Computed values

Calculations on amorphous Fe77Ni9B14 alloy (at.%) with r2SCAN (remark: a learned potential made the glass; some cells are partly ordered; this method failed its lab check) yield a vibrational contribution to the thermal conductivity at 300 K of 0.93 W/mK.